Computed values

Compound, Symmetry, System, observed, Functional, Remark, Result
orthorhombic Hf2TiCN2, Imm2, "neutral C-on-N antisite (site 2 of 2), 30-atom cell", -, DFT (PBE), -, mean outward shift of the defect site's first shell of neighbours -0.021 Å; largest shift of a host atom 0.046 Å
rhombohedral ScAlGa2O6, R3, -, -, DFT (PBEsol), -, energy of mixing from AlGaO3 and ScGaO3 in the R-3 structure 19.97 meV/atom
monoclinic SnSi3(100), C2/m, "9.9 Å film, hydrogen-capped", -, LAK, -, ionization energy 4.90 eV
orthorhombic HfTaSi, Fmmm, -, -, SevenNet-l3i5 (machine-learned potential), -, bulk modulus 180 GPa
PtNiCuAl3, R3m, "Pb substituting for Pt, 25% Pb", -, r2SCAN meta-GGA, -, density of states within about 0.4 eV of the Fermi level 0.451 states/eV per atom
trigonal InAl2As3(11-20), P3m1, 8.2 Å film, -, DFT (PBEsol), -, calculated band gap 1.09 eV
Ga2NAs, C2/m, "(110) surface, 10.2 Å film", -, DFT (PBE), -, calculated band gap 0.00 eV
LuYO3, P3m1, "(11-20) surface, 7.2 Å film", -, DFT (PBEsol), -, calculated smallest direct gap 2.963 eV
monoclinic lanthanum pentaphosphide (LaP5), P21/m, "neutral vacant P site (5-fold site), 36-atom cell", -, DFT (PBEsol), -, mean outward shift of the defect site's first shell of neighbours -0.297 Å; largest shift of a host atom 0.598 Å
trigonal HfSSe, P3m1, "2D form, 2 layers", -, DFT (PBEsol), -, ionization energy 5.68 eV
trigonal silicon carbide (SiC), P3m1, "B replacing C (site 3 of 5), 1 in 20", "undoped SiC (α (hexagonal), P63mc): band gap = 2.9 eV", GFN1-xTB (tight binding), -, calculated widest gap near the Fermi level 1.670 eV; calculated gap between filled and empty levels 0.000 eV
rhombohedral SnPbSTe, R3m, -, -, DFT (PBE), -, formation energy -0.40 eV/atom
cuprite (cuprous oxide), -, "neutral F in an interstitial position, 24-atom cell", -, LDA+U, -, largest spin moment on one atom 0.133 μB
orthorhombic FeCoF4, Cmmm, "neutral vacant Co site, 24-atom cell", -, DFT (PBE), -, mean outward shift of the defect site's first shell of neighbours 0.184 Å; largest shift of a host atom 0.227 Å
orthorhombic HfWTi2O8, Cmm2, -, -, optB88-vdW, -, density of states within about 0.4 eV of the Fermi level 0.410 states/eV per atom; spin polarisation near the Fermi level 29.02 %; largest spin moment on one atom 0.563 μB
rhombohedral CdZnSnGeO6, R3, -, -, r2SCAN meta-GGA, doubtful: the cell and its end members may not have kept one structure, energy of mixing from CdZnSn2O6 and CdZnGe2O6 in the R3 structure 5.053 meV/atom
tetragonal chromium niobate (CrNbO4), I41md, -, -, DFT (PBE), doubtful: it includes the strain energy of another functional's geometry, formation energy -2.38 eV/atom
tetragonal B2PN, P4/mmm, -, -, r2SCAN meta-GGA, doubtful: it includes the strain energy of another functional's geometry, energy of mixing from BP and BN in the Fm-3m structure 526.8 meV/atom
trigonal HfTi2N3, P-3m1, -, -, DFT (PBEsol), -, elastic constant C33 491.1 GPa; elastic constant C44 213.5 GPa; Poisson's ratio (Hill average) 0.234; longitudinal speed of sound in a polycrystal 7.807 km/s; transverse speed of sound in a polycrystal 4.603 km/s; elastic Debye temperature 704.4 K
orthorhombic SnGe, Imm2, -, -, r2SCAN meta-GGA, -, density of states within about 0.4 eV of the Fermi level 0.066 states/eV per atom
monoclinic Al2Ga2SiO8, C2/m, "Sn replacing Ga, 1 in 4", -, DFT (PBEsol), doubtful: it includes the strain energy of another functional's geometry, substitution energy 3.41 eV
monoclinic Sc2AlInN4, Cm, -, -, DFT (PBEsol), -, mean electron effective mass 0.52 m_e
trigonal Be2YTaSi2, P-3m1, -, -, vdW-DF, -, density of states within about 0.4 eV of the Fermi level 0.218 states/eV per atom
monoclinic SnHfSiO6, P2, -, -, rSCAN, doubtful: it includes the strain energy of another functional's geometry, formation energy -2.67 eV/atom